| Formula | Space group | Method | Remark | ΔE relative to Cm [meV atom⁻¹] |
|---|---|---|---|---|
| 3C-SiC | F-43m | Tersoff (force field) | - | -646.2 |
| MgZnO2 | R-3m | WC | doubtful: it includes the strain energy of another functional's geometry | 2.34 |
| SiSn | F-43m | GFN1-xTB (tight binding) | - | 191.0 |